(110)-oriented K2CdCr2O8·2H2O surface in P-1, triclinic, outermost layer O, subsurface O and H, from the bulk band edges by HSE06 → VBM depth below vacuum 8.08 eV
(11-1)-oriented Ag2Ga2Te3Se surface in C2, monoclinic, outermost layer Te, subsurface AgGa, from the bulk band edges by HSE06 → VBM depth below vacuum 5.54 eV
(001)-oriented SeS surface in P1, triclinic, outermost layer a half-occupied layer of Se, subsurface S, S, Se and Se, from the bulk band edges by HSE06 → VBM depth below vacuum 5.61 eV
(01-12)-oriented KIrF6 surface in R-3, rhombohedral, outermost layer F, subsurface F, from the bulk band edges by r2SCAN → VBM depth below vacuum 7.28 eV
Tl2AlF5 in Cmcm, (100) surface, ending in half a plane of Tl over F, from the bulk band edges by HSE06 → VBM depth below vacuum 6.64 eV
(102)-oriented B2S3 surface in P21/c, monoclinic, outermost layer B2S3, subsurface B2S3, from the bulk band edges by r2SCAN+rVV10 → VBM depth below vacuum 6.47 eV
(0001)-oriented Zn4Ta2O9 surface in P-3c1, trigonal, outermost layer Zn, subsurface 3 O, from the bulk band edges by HSE06 → VBM depth below vacuum 7.00 eV
(100)-oriented NaAlTe2 surface in I4/mcm, tetragonal, outermost layer Te, subsurface NaAl, from the bulk band edges by r2SCAN+rVV10 → VBM depth below vacuum 5.79 eV
CoTiO3 in R-3, (10-11) surface, ending in O over Co, from the bulk band edges by r2SCAN+U → VBM depth below vacuum 6.31 eV
(021)-oriented MnSc2TeO8 surface in Cmmm, orthorhombic, outermost layer a half-occupied layer of O, subsurface a half-occupied layer of TeO2, a half-occupied layer of O and Sc, from the bulk band edges by HSE06 → VBM depth below vacuum 7.67 eV
TaVO5 in P21/c, (100) surface, ending in O over V and 2 O, from the bulk band edges by HSE06 → VBM depth below vacuum 9.55 eV
(001)-oriented LuTaO4 surface in I41/a, tetragonal, outermost layer 2 O, subsurface LuTa, from the bulk band edges by r2SCAN → VBM depth below vacuum 7.97 eV
LaZnPO in P4/nmm, (101) surface, ending in La over ZnO, from the bulk band edges by r2SCAN → VBM depth below vacuum 2.90 eV
(101)-oriented Li2CuO2 surface in Immm, orthorhombic, outermost layer Cu, subsurface Li, from the bulk band edges by r2SCAN → VBM depth below vacuum 4.70 eV
(110)-oriented Ag2HgSnSeS3 surface in Cm, monoclinic, outermost layer a half-occupied layer of Hg, subsurface S, from the bulk band edges by r2SCAN+rVV10 → VBM depth below vacuum 5.59 eV
K3Mo2Br9 in P63/m, (10-11) surface, ending in Br over K, from the bulk band edges by r2SCAN+U+rVV10 → VBM depth below vacuum 6.33 eV
(10-11)-oriented Bi6SeO12 surface in R-3, rhombohedral, outermost layer O, subsurface Bi, from the bulk band edges by HSE06 → VBM depth below vacuum 6.37 eV
(210)-oriented cubic Cu3N surface, outermost layer Cu2N, subsurface Cu, from the bulk band edges by r2SCAN → VBM depth below vacuum 4.62 eV
(112)-oriented AlVO4 surface in I-4, tetragonal, outermost layer a half-occupied layer of O, subsurface AlV, from the bulk band edges by r2SCAN → VBM depth below vacuum 8.92 eV
(001)-oriented SmCrS3 surface in Pnma, orthorhombic, outermost layer S, subsurface Sm, from the bulk band edges by HSE06 (remark: 4f levels left out) → VBM depth below vacuum 5.37 eV
(11-20)-oriented NaSr3TaO6 surface in R-3c, rhombohedral, outermost layer 2 Sr, subsurface 2 O, from the bulk band edges by r2SCAN → VBM depth below vacuum 3.92 eV
chalcopyrite AgAlS2 in I-42d, (101) surface, ending in S over Al, from the bulk band edges by HSE06 → VBM depth below vacuum 6.96 eV
(110)-oriented Ag2BeSiTe4 surface in I-4, tetragonal, outermost layer a half-occupied layer of AgBe, subsurface Te, from the bulk band edges by r2SCAN+rVV10 → VBM depth below vacuum 5.42 eV
(10-11)-oriented CaMg2N2 surface in P-3m1, trigonal, outermost layer Mg, subsurface N, from the bulk band edges by HSE06 → VBM depth below vacuum 3.49 eV
(100)-oriented TiV2O7 surface in Pa-3, cubic, outermost layer O, subsurface V, from the bulk band edges by HSE06 → VBM depth below vacuum 9.80 eV
(100)-oriented Ge3Sb4O12 surface in I-43d, cubic, outermost layer a half-occupied layer of Ge, subsurface 2 O, from the bulk band edges by HSE06 → VBM depth below vacuum 7.14 eV
RbVO2(SeO4)·3H2O in P21, (100) surface, ending in H over O and O, from the bulk band edges by HSE06 → VBM depth below vacuum 8.11 eV
(110)-oriented Ba2CoRuO6 surface in C2/m, monoclinic, outermost layer a half-occupied layer of Co, subsurface Ba, from the bulk band edges by HSE06 → VBM depth below vacuum 4.94 eV
(10-11)-oriented Ca3Mg2Cu2Sb4 surface in P-3m1, trigonal, outermost layer Cu, subsurface Sb, Ca, Mg and Sb, from the bulk band edges by HSE06 → VBM depth below vacuum 3.57 eV
(0001)-oriented Mo3Se4S2 surface in P3m1, trigonal, outermost layer Se, subsurface Mo, Se and S, from the bulk band edges by r2SCAN+rVV10 → VBM depth below vacuum 5.38 eV
La4Ti3O12 in R-3, (10-11) surface, ending in O over Ti, from the bulk band edges by r2SCAN → VBM depth below vacuum 6.57 eV
(01-12)-oriented rhombohedral CoZrF6 surface, outermost layer a half-occupied layer of F, subsurface 2 F and CoZr, from the bulk band edges by r2SCAN+U → VBM depth below vacuum 8.09 eV